Simulation summary

gold indium antimonide (Au2In2Sb) in P-3m1; MS-B86bl (remark: doubtful); N(E) within ~0.2 eV of EF: 0.371 states/eV per atom
iron gallium silicide (FeGa2Si) in P63/mmc, using the FeAl2Si cell parameters; r2SCAN-L; N(E) within ~0.2 eV of EF: 0.376 states/eV per atom
Ti3TaZn2 in P-3m1; PBEsol; N(E) within ~0.2 eV of EF: 1.241 states/eV per atom; Voigt–Reuss–Hill shear modulus: 56.79 GPa; Young's modulus (Voigt–Reuss–Hill average): 149.7 GPa; elastic constant C11: 218.7 GPa; elastic constant C12: 119.5 GPa; elastic constant C13: 76.47 GPa
titanium gold boride (Ti2AuB2) in Cmmm; rev-vdW-DF2; N(E) within ~0.2 eV of EF: 0.394 states/eV per atom
Nb in Im-3m, +2% biaxial strain in the (001) plane, other dimensions held; HSE06; N(E) within ~0.2 eV of EF: 1.300 states/eV per atom; mean carrier speed at the Fermi energy: 6.437 10⁵ m/s
Ta-Mo compound Ta4Mo3 in P6/mmm; rVV10; N(E) within ~0.2 eV of EF: 0.950 states/eV per atom
Ti-Cu-Ag compound Ti2CuAg3 in P-6m2, -0.75% isotropic strain within the (11-20) plane; vdW-DF-cx; N(E) within ~0.2 eV of EF: 0.742 states/eV per atom; strain energy Es: 1.098 meV per atom; mean biaxial stress (tension positive): -1.766 GPa
CuCo5 in P-62m; WC; N(E) within ~0.2 eV of EF: 0.756 states/eV per atom; spin polarization near the Fermi level: -57.78 %; max. atomic spin moment ms: 1.658 μB
Zn-Sc-Pd compound Zn2ScPd2 in C2/m; r2SCAN; N(E) within ~0.2 eV of EF: 0.384 states/eV per atom
Ca-In-Sn compound Ca3In2Sn in Cmmm; PBEsol (remark: doubtful); N(E) within ~0.2 eV of EF: 0.350 states/eV per atom
calcium yttrium carbide (CaYC4) in Cmmm, uniaxially strained by +2% along [001]; LDA; N(E) within ~0.2 eV of EF: 0.161 states/eV per atom
B4N3As in P3m1, +2.4% isotropic strain within the (0001) plane; PBEsol; N(E) within ~0.2 eV of EF: 0.163 states/eV per atom; strain energy Es: 6.758 meV per atom; mean biaxial stress (tension positive): 8.997 GPa
Hf2Mo in P4/mmm; PBEsol; N(E) within ~0.2 eV of EF: 1.478 states/eV per atom; direction-averaged Drude plasma frequency: 5.047 eV; ωp (basal plane): 5.625 eV; free-carrier plasma energy in the c direction: 3.625 eV; (ρλ)_avg over directions: 7.475 10⁻¹⁶ Ω m²; resistivity–mean free path product in the basal plane: 5.906 10⁻¹⁶ Ω m²
Zr-V-Ga compound Zr2VGa3 in R-3m; AM05; N(E) within ~0.2 eV of EF: 0.902 states/eV per atom; spin polarization near the Fermi level: -1.92 %; max. atomic spin moment ms: 0.181 μB
Au-Cu compound AuCu in Pm-3m; HSE06; N(E) within ~0.2 eV of EF: 0.240 states/eV per atom; mean carrier speed at the Fermi energy: 15.03 10⁵ m/s
Ti3VSi2Ge2 in Pm, using the ZrTi3Si2Ge2 cell parameters; LDA; N(E) within ~0.2 eV of EF: 0.694 states/eV per atom